Calculated properties

compound & symmetry & system & functional & remark & top optical phonon [cm-1] \\
\hline
Rb$_{3}$AlF$_{6}$ & I4/m & - & PET-MAD-S 1.6 (machine-learned potential) & without LO-TO splitting & 562 \\
silver cobaltite & R-3m & - & PET-MAD-S 1.6+D3(BJ) (machine-learned potential) & without LO-TO splitting & 572 \\
RuCo3Ni2 & Amm2 & - & DFT (PBEsol) & without LO-TO splitting & 298 \\
Cs3TaSe4 & I-42m & - & r2SCAN meta-GGA & without LO-TO splitting & 273 \\
YRh$_{2}$B$_{2}$C & I4/mmm & P = 10 GPa & r2SCAN meta-GGA & without LO-TO splitting & 1340 \\
Hf$_{8}$Pt & I4/mmm & - & SevenNet-l3i5 (machine-learned potential) & without LO-TO splitting & 133 \\
CuAgSb2O4 & Pmn21 & - & MACE-MPA-0 (machine-learned potential) & doubtful: it relaxed to a cell whose proportions differ from the given one's by over 8%; without LO-TO splitting & 539 \\
NiGeO$_{3}$ & Cmcm & - & CHGNet 0.3.0 (machine-learned potential) & without LO-TO splitting & 642 \\
BaSr$_{4}$Mg$_{4}$ & I4/mmm & - & DFT (PBEsol) & without LO-TO splitting & 180 \\
Zr4Mo2C3 & P3m1 & - & PET-OMat-S (machine-learned potential) & without LO-TO splitting & 558 \\
ZrBi & P2$_{1}$3 & - & r2SCAN meta-GGA & without LO-TO splitting & 180 \\
NbRh$_{2}$Zn & I4/mmm & - & DFT (PBEsol) & without LO-TO splitting & 218 \\